At the HSE06 on r2SCAN geometries level, a Zn atom (bonded to 4 O; 3.86 Å from the defect) at interstitial H (charge -1; as a hydroxyl; nearest metals Zn at 2.5 Å, Zn at 2.5 Å, Zn at 2.5 Å, Zn at 2.6 Å and Zn at 3.1 Å) in amorphous In-Ga-Zn-O (In:Ga:Zn = 1:1:4) (remark: such values missed their lab check; a learned potential made the glass; metals trap two of the electrons, and in HSE06 such forms are almost never as stable as charge +1) shows a quadrupole coupling C_Q of ⁶⁷Zn of 19.8 MHz.
At the LAK ΔSCF on r2SCAN geometries level, an O atom (bonded to 1 Si at 1.73 Å and 3 Hf at 2.26 to 2.27 Å; bonded to the added Si; 4.4 Å into the monoclinic HfO2(010) from the electrode's outer plane) at Si on Hf's site (3.4 Å into the monoclinic HfO2(010) from the electrode's outer plane) in a stack of TiN(001)/m-HfO$_{2}$(010)/TiN(001) stack with 7.5 extra O atoms per nm² (remark: atoms' shifts narrowly missed their lab check; one small model of the interface; the shift's zero is unsure by a few tenths of an eV) shows a core-level O 1s binding-energy shift (relative to the mean line 3 to 5.5 Å from the metal in the monoclinic HfO2(010) without the defect) of 1.12 eV.
At the HSE06 on r2SCAN geometries level, an O atom (neighbours Zn at 1.94 Å (which has 4 O), In at 2.05 Å (4 O), In at 2.15 Å (6 O), Zn at 2.42 Å (5 O); 2.96 Å from the defect) at an O vacancy (charge +1; the missing O was bonded to 3 In; nearest metals In at 2.2 Å, In at 2.2 Å, In at 2.4 Å, Zn at 3.2 Å and Zn at 3.4 Å) in amorphous In-Zn oxide (In:Zn = 1:1) (remark: a learned potential made the glass; it may ionize in a larger cell; this form is never the stable one in HSE06) shows a net s spin on the atom (in its PAW sphere) of 0.007 electrons and a net p spin on the atom (in its PAW sphere) of 0.046 electrons.
At the r²SCAN level, the Ti atom at the Cu/Ta$_{2}$N coincidence interface with Cu(111) parallel to Ta-terminated trigonal Ta$_{2}$N(0001) (solute coverage 1 atom per 0.72 nm², 13:9 coincidence cell, 13.9° rotation, Ta$_{2}$N strained -1.2% and -1.2%) (remark: not checked against measurements; an idealized interface, with no sites tried inside the Ta2N) shows a segregation energy from a substitutional site in bulk Cu (negative if bound) (most stable site) of -0.40 eV.
According to r²SCAN, V_O defect in the interface region of a-Al$_{2}$O$_{3}$ on a-In$_{3}$GaZn$_{2}$O$_{8}$ (1.7 Å into the amorphous In3GaZn2O8 from interface 2, total charge +2, reaction: H in the O vacancy + H on a nearby anion → the vacancy + H2) (remark: one path at one site in one model; may include a change elsewhere in the stack; the products have a lower arrangement; only H's modes are counted, with one too many at the saddle; not checked against measurements) has a zero-point correction to the forward barrier (with hydrogen) of -0.093 eV, a zero-point correction to the forward barrier (with deuterium) of -0.066 eV, a zero-point correction to the reverse barrier (with hydrogen) of -0.018 eV, a zero-point correction to the reverse barrier (with deuterium) of -0.013 eV, a zero-point correction to the reaction energy (with hydrogen) of -0.075 eV and a zero-point correction to the reaction energy (with deuterium) of -0.053 eV.
According to r²SCAN, an H atom (neighbours Ga at 1.73 Å (which has 3 O), Zn at 1.73 Å (4 O); nearest O at 2.61 and 2.62 Å) at an O vacancy holding one H (charge 0; as H on metal; the missing O was bonded to 2 Ga and 1 Zn; nearest metals Ga at 1.8 Å, Zn at 2.0 Å, Ga at 2.4 Å, Zn at 2.5 Å and Zn at 3.1 Å) in amorphous In-Ga-Zn-O (In:Ga:Zn = 1:3:6) (remark: a learned potential made the glass; it may ionize in a larger cell; this form is never the stable one in HSE06) has a net s spin on the atom (in its PAW sphere) of 0.041 electrons.
According to RPBE//rev-vdW-DF2, CH$_{3}$N(CH$_{2}$)CHCN(CH$_{2}$)CH$_{3}$(ads) → CH$_{3}$N(CH$_{2}$)CCHN(CH$_{2}$)CH$_{2}$(ads) + H(ads) on Ni-terminated δ-Ni$_{2}$Si(100) (axes b < a < c) (remark: not checked against measurements) has a reaction energy (each species adsorbed separately) of 0.44 eV.
According to r²SCAN, a carbon dopant on an oxygen site in m-hafnium(IV) oxide (O site with CN = 3, net defect charge -2 e) has a distance from C to O (the nearest O) of 2.66 Å, a stretching force constant between C and O (the nearest O) of 4.8 eV/Å², a distance from C to O (the 2nd nearest O) of 2.70 Å and a stretching force constant between C and O (the 2nd nearest O) of 4.4 eV/Å².
At the scalar-relativistic CCSD(T) level, a pair of neutral Rb and Xe atoms in vacuum (state: lowest found, energy reference: free atoms) (remark: not checked against measurements) shows an interaction energy (2.6 Å apart) of 2.075 eV, an interaction energy (2.8 Å apart) of 1.117 eV, an interaction energy (3 Å apart) of 0.600 eV, an interaction energy (3.25 Å apart) of 0.281 eV, an interaction energy (3.5 Å apart) of 0.137 eV and an interaction energy (3.75 Å apart) of 0.070 eV.
At the PBEsol (partly with r2SCAN force constants) + T-matrix and Boltzmann transport level, Te on C's site in C (space group Fd-3m) (charge +2, no free-carrier scattering, 1e20 defects/cm³) (remark: the same calculation in r2SCAN missed its lab check on dopants that give free carriers; from a small supercell, whose images affect the defect strongly) shows a reduction of the lattice thermal conductivity at 300 K of 80 % and an added thermal resistivity at 300 K of 1.7 m K/kW.
At the r²SCAN level, H interstitial in amorphous InGaZnO$_{4}$ (O-In1Zn2 sites, averaged) (remark: a learned potential made the glass; not checked against measurements) shows an energy relative to the average O site (charge +1) of -0.44 eV.
At the HSE06 on r2SCAN geometries level, an O atom (bonded to 1 In and 2 Ga; 3.39 Å from the defect) at interstitial H (charge +1; as a hydroxyl; nearest metals Ga at 2.4 Å, Ga at 2.5 Å, Ga at 2.6 Å, Ga at 2.6 Å and In at 2.7 Å) in amorphous In-Ga-Zn oxide (In:Ga:Zn = 1:4:1) (remark: such values missed their lab check; a learned potential made the glass; the sign means little, as η is near 1) shows a quadrupole coupling C_Q of ¹⁷O of 4.49 MHz.
At the r2SCAN+rVV10 level, the reaction MoCl5 → MoCl4* + Cl* at a full inhibitor layer of butanethiol (bound by BuSH → C4H9S* + ½ H2; 6.1 per nm²), less one molecule per cell, on clean (111) surface of copper (surface cell area 1.48 nm²) (remark: includes a rearrangement of the surface; the inhibitors move aside, over an unknown barrier) shows a Bader charge of the reacting Cu atom at the transition state of 0.13 e, a Bader charge of the reacting Mo atom at the transition state of 1.74 e and a Bader charge of the reacting Cl atom at the transition state of -0.59 e.
At the r2SCAN ΔSCF on r2SCAN+rVV10 geometries level, an F atom (bonded to Rh of the surface; one of 2 alike) of reacted SF6 (split into F3S (on Rh) and 3 × F (on Rh)) on pristine rhodium (111) substrate (θ = 1.01 nm⁻²) (remark: not checked against measurements; other products may be lower) shows a core-level F 1s binding-energy shift (relative to F bonded to S in gaseous SF6, after adding the adsorbate-free surface's work function) of -6.90 eV, an initial-state part of the F 1s shift (relative to F bonded to S in gaseous SF6, after adding the adsorbate-free surface's work function) of -2.42 eV and a final-state (screening) part of the F 1s shift (relative to F bonded to S in gaseous SF6, after adding the adsorbate-free surface's work function) of -4.48 eV.
According to ωB97M-V//ωB97X-D3(BJ), the gas-phase dissociation Ti(SiMe3)Cl3⁺ (rearranged) → TiCl3⁺ + SiMe3 (remark: not checked against measurements) has a dissociation energy at 0 K of 4.33 eV.
According to ωB97M-V//ωB97X-D3(BJ), the gas-phase dissociation AlMe2(hfac) → AlMe2 + hfac (hfac: hexafluoroacetylacetonato) (remark: not checked against measurements) has a bond dissociation energy at 0 K of 6.06 eV.
According to HSE06, a vanadium dopant on a titanium site in anatase titanium(IV) oxide (most stable geometry for each charge state) (remark: an unsure charge correction; not checked against measurements) has a change in formation energy at a hydrostatic volume change of +1.5% (charge +1, Fermi level at the valence band top) of 24 meV, a change in formation energy at +2% biaxial strain in the (001) plane (charge +1, Fermi level at the valence band top) of -16 meV and a change in formation energy at +1% strain under uniaxial stress along [100] in the most favourable orientation (charge +1, Fermi level at the valence band top) of -9 meV.
According to rev-vdW-DF2//r2SCAN+rVV10, the reaction Hf* + 4 F* + 2 HBr(g) → Hf vacancy + HfF2Br2(g) + 2 HF(g) at a top Hf atom (originally bonded to 6 F) on glassy HfF$_{4}$ (1.39 nm² supercell) (remark: r2SCAN+rVV10 missed its lab check on which materials etch; one site of one small amorphous model) has an overall reaction energy per atom removed of 2.67 eV.
According to ωB97M-V//ωB97X-D3(BJ), the Rh(PF3)2⁺ + Cl + 2e⁻ channel in electron ionization of gaseous RhCl(PF3)2 (remark: not checked against measurements) has a thermochemical threshold energy at 0 K of 11.14 eV.
At the HSE06-D3(BJ)//r2SCAN+rVV10 level, the reaction GeCl2(g) + Cl* → GeCl3* (insertion in a surface bond) at a surface Ge atom next to Si on Cl:Si(001)-2×1 (cell area 2.36 nm²) (remark: its k-points omit Γ, so the gap may be too wide) shows a computed gap of the thin slab with its surface states (before the step) of 2.29 eV, a highest occupied level of the slab (before the step, relative to vacuum) of -6.72 eV, a lowest unoccupied level of the slab (before the step, relative to vacuum) of -4.42 eV, a computed gap of the thin slab with its surface states (at the transition state) of 2.02 eV and a computed gap of the thin slab with its surface states (with the products adsorbed) of 2.30 eV.
At the B2GP-PLYP-D3(BJ)//ωB97X-D3(BJ) level, gaseous CF (name: carbon monofluoride) (remark: not checked against measurements) shows a vertical ionization energy of 9.68 eV, a vertical electron affinity of 0.11 eV and an anion vertical detachment energy of 0.83 eV.
According to scalar-relativistic CCSD(T), a pair of neutral Mo and Ba atoms in vacuum (state: lowest found, energy reference: free atoms) (remark: not checked against measurements) has an interaction energy (1.4 Å apart) of 51.63 eV, an interaction energy (1.5 Å apart) of 33.34 eV, an interaction energy (1.6 Å apart) of 21.19 eV, an interaction energy (1.8 Å apart) of 7.962 eV and an interaction energy (2.6 Å apart) of 0.070 eV.
According to rev-vdW-DF2//r2SCAN+rVV10, the reaction O-H* + GeCl4 → O-GeCl3* + HCl on amorphous Si2N2O with 1.7 NH2, 3.4 OH and 3.4 NH per nm² (1.18 nm² cell) (remark: r2SCAN+rVV10 missed its lab check on barriers; includes a surface proton's move; its edge-sharing tetrahedra may be unusually reactive; one patch of a glass that a learned potential made; the slab has a lower form) has an activation barrier (from the adsorbed state) of 0.72 eV.
At the LAK on r2SCAN geometries level, an In atom (bonded to 5 O; 3.85 Å from the defect) at an O vacancy holding one H (charge +1; as H on metal; the missing O was bonded to 1 In, 2 Ga and 1 Zn; nearest metals Ga at 1.8 Å, Ga at 2.1 Å, In at 2.2 Å, Zn at 2.4 Å and Zn at 3.6 Å) in amorphous In-Ga-Zn oxide (In:Ga:Zn = 1:2:1) (remark: such values missed their lab check, which had only other elements; a learned potential made the glass) shows a quadrupole coupling C_Q of ¹¹⁵In of 240 MHz.
According to scalar-relativistic Hartree-Fock, an isolated pair of neutral Se and Pb atoms (lowest electronic state found, classical scattering by the repulsive part of the potential, by centre-of-mass energy) (remark: not checked against measurements) has a momentum-transfer cross section (at 100 eV) of 5.23 Å², a momentum-transfer cross section (at 300 eV) of 3.37 Å², a momentum-transfer cross section (at 1000 eV) of 1.92 Å² and a momentum-transfer cross section (at 3000 eV) of 1.05 Å².
At the PBEsol level, a single Ir atom adsorbed on Ta(110) (remark: the same calculation in r2SCAN+rVV10 missed its lab check on barriers) shows a hopping diffusion barrier in the easiest direction of 0.785 eV.
According to r2SCAN+rVV10, one N2 molecule in hydrogenated amorphous carbon with 36 atomic percent hydrogen (simulated as C$_{96}$H$_{54}$) (single-cell bottleneck, center-to-nearest-atom distance 1.81 Å in the pristine glass, closest approach 1.89 Å between N and H, evaluated at the transition state) (remark: the glass is a bond-switching model; for the intact gas, which may also react with the glass) has a Bader charge of the molecule of -0.08 e, a bond length in the molecule of 1.116 Å, a largest displacement of an atom of the glass of 0.33 Å and a strain energy of the glass of 0.31 eV.
At the rev-vdW-DF2 on r2SCAN+rVV10 geometries level, Na adatom on free-standing 1H-WS$_{2}$ monolayer with a WS_3 vacancy cut from the upper face, one W removed with three of its S neighbours (remark: the same calculation in r2SCAN+rVV10 missed its lab check) shows a binding energy (at its deepest site, against the free atom, positive if bound) of 2.19 eV, an energy relative to the free atom (at the transition state for passing through) of -0.49 eV, an energy relative to an adatom on the pristine sheet (at its deepest site) of -1.43 eV and an energy relative to an adatom on the pristine sheet (at the transition state for passing through) of 0.26 eV.
At the DD-r2SCAN level, S on Si's site next to interstitial Cl in diamond cubic Si (space group Fd-3m) (net spin 0 μB at charge +1 and 1 μB at charge 0) (remark: it has rearranged away from the named sites) shows a transition level above valence band (+1/0) of 0.87 eV and a transition level below conduction band (+1/0) of 0.28 eV.
At the r2SCAN+rVV10 level, one Ar atom in HfSiO$_{4}$ glass (site of lowest insertion energy in one supercell, nearest atom of the unperturbed glass 3.23 Å from its center, tightest contact Ar–O 3.27 Å) (remark: not checked against measurements; a learned potential made the glass) shows a solution energy (from the free gas, negative if bound) of -0.35 eV and a zero-point correction to the solution energy of 0.01 eV.
According to rev-vdW-DF2, the reaction OBO* → BO* + O* on Ru(0001) (remark: this method missed its lab check) has an activation barrier from the adsorbed reactant of 1.03 eV.
According to r²SCAN, Zn-Hf co-doped wurtzite AlN with 16.7% Zn and 16.7% Hf on the cation sites (zero pressure, one Al$_{32}$Zn$_{8}$Hf$_{8}$N$_{48}$ SQS) (remark: the same calculation in r2SCAN+rVV10 missed its lab check) has an electromechanical coupling kt² of 11.9 %.